Simulation summary

Crystal	Method	Remark	Calculated Tauc gap [eV]	Refractive index at 633 nm
amorphous Ta2O5-ZrO2 (molar ratio 60:40)	r2SCAN with HSE06's shift	a learned potential made the glass	4.649	2.132